Calculated properties

Ti2HfSb [P4/mmm] by MACE-MPA-0 (machine-learned potential) -> single-crystal elastic constant C44 73.66 GPa, polycrystalline Poisson's ratio ν (Hill average) 0.303
InTaF6 [Fm-3m] by PBEsol -> harmonic mean of the directional hole effective masses 1.027 m₀, G_Hill 3.39 GPa, E_Hill 9.50 GPa, single-crystal elastic constant C11 34.11 GPa, single-crystal elastic constant C12 6.68 GPa
LuNbAl4 intermetallic [F-43m] by HSE06 -> longitudinal sound velocity vl (polycrystalline) 6.314 km s⁻¹, polycrystalline shear wave velocity 3.918 km s⁻¹, Debye temperature (elastic) 496.9 K
lanthanum yttrium oxide (LaYO3) [C2/m] by PBEsol -> atomic volume 15 A^3/atom
indium gallium antimonide (InGa5Sb6) [R3], -2% biaxial strain in the (0001) plane by HSE06 -> calculated band gap Eg 0.7 eV
InAu2Bi intermetallic [Pm], at 8 GPa by LDA -> mean density of states in a window of roughly ±0.2 eV centred on EF 0.370 states/eV per atom, mean magnitude of the group velocity on the Fermi surface 9.772 10⁵ m/s
rhombohedral LiNbO3 [R3c] by r2SCAN -> average lattice thermal conductivity at 300 K 4.479 W m-1 K-1, lattice thermal conductivity perpendicular to the c axis at 300 K 3.995 W m-1 K-1, κph ∥ c at 300 K 5.447 W m-1 K-1, isotopically pure lattice thermal conductivity κ_pure at 300 K, averaged over x, y and z 4.486 W m-1 K-1 [observed: thermal conductivity 4.6 W/(m K), thermal conductivity 4.5 W/(m K) (single crystal, in the basal plane, 300 K), thermal conductivity 4.4 W/(m K) (single crystal, along c, 300 K)]
Mo3Rh2Pt intermetallic [P3m1] by LDA -> mean density of states in a window of roughly ±0.2 eV centred on EF 1.028 states/eV per atom
Fr4K2IBr5 [Cm] by HSEsol (remark: doubtful: it includes the strain energy of another functional's geometry) -> mixing enthalpy with respect to P-3m1 Fr2KI3 and P-3m1 Fr2KBr3 2.950 meV/atom
beryllium cadmium zinc telluride (Be2CdZn3Te6) [P3m1], +4.5% shear strain between [1-100] and [11-20] by r2SCAN -> lowest optical-branch frequency at the BZ center (negative for an imaginary mode) 24.89 cm-1, direction-averaged optical dielectric constant 7.495, static refractive index n(0) averaged over directions 2.738
calcium phosphide (CaP4) [P2_1/c] by r2SCAN -> E_form -0.6 eV atom⁻¹
RuAl3 intermetallic [Pmmn] by HSE06 -> calculated band gap Eg 0.0 eV
Ba2AlTaO6 [Fm-3m] by r2SCAN -> calculated band gap Eg 4.1 eV
TiPdNiGa intermetallic [F-43m] by PBEsol -> K0 180 GPa
InGaSTe [Pm] by LDA -> E_form -0.4 eV atom⁻¹
Ga2Al4AsSb5 [P3m1] by optB88-vdW -> atomic volume 29 A^3/atom
potassium copper oxide (KCuO) [I4/mmm] by r2SCAN (remark: without LO-TO splitting) -> highest-frequency Γ mode without LO–TO splitting 608 cm-1
GaAl3N3P [Cm], +1.5% biaxial strain in the (010) plane by PBEsol (remark: without LO-TO splitting) -> highest-frequency Γ mode without LO–TO splitting 629 cm-1
BiSbAlS4Br [Cm] by HSE06+D3(BJ) -> atomic volume 22 A^3/atom
Zr4Hf4SiGe3 [I4mm] by LDA -> E_form -0.7 eV atom⁻¹
Nb3Rh [Pm-3n], +2% biaxial strain in the (111) plane by MACE-MPA-0 (machine-learned potential) -> lowest optical-branch frequency at the BZ center (negative for an imaginary mode) 97.60 cm-1
magnesium cadmium selenide (MgCd3Se4) [P3m1] by PBEsol -> atomic volume 28 A^3/atom
Dion–Jacobson layered perovskite CsSr2Nb3O10 by PBEsol -> E_form -2.9 eV atom⁻¹
magnesium cadmium mercury selenide (MgCdHgSe3) [Cm] by PBEsol -> atomic volume 28 A^3/atom
cesium gold arsenide (Cs2AuAs) [Cmcm], -0.75% biaxial strain in the (001) plane by r2SCAN -> atomic volume 37 A^3/atom
Nb6Cr [C2/m], +1% uniaxial strain along [100], other dimensions held by r2SCAN+rVV10 -> mean density of states in a window of roughly ±0.2 eV centred on EF 1.218 states/eV per atom, energy difference ΔE with respect to the unstrained lattice 1.298 meV/atom, uniaxial stress σ (positive in tension) 2.371 GPa
MnFeNi10 intermetallic [C2/m] by r2SCAN+rVV10 -> net magnetization 1.1 μ_B/atom
IrCo2Al2Ga [I4/mmm] by HSE06 -> mean density of states in a window of roughly ±0.4 eV centred on EF 0.294 states/eV per atom, spin polarisation near the Fermi level -15.69 %, largest local spin magnetic moment μ_spin 1.054 μ_B
Pt3Pd6TlCd2 intermetallic [C2/m] by MACE-MPA-0 (machine-learned potential) -> Debye temperature (elastic) 233.8 K
KTlH2Br4 [I422] by r2SCAN -> low-frequency dielectric constant 15
IrRh5Ni3 intermetallic [P31m] by r2SCAN+rVV10 -> atomic volume 13 A^3/atom
orthorhombic CdP2 by HSE06 -> calculated band gap Eg 2.1 eV [observed: CdP2 (phase not stated): band gap 2.02 eV]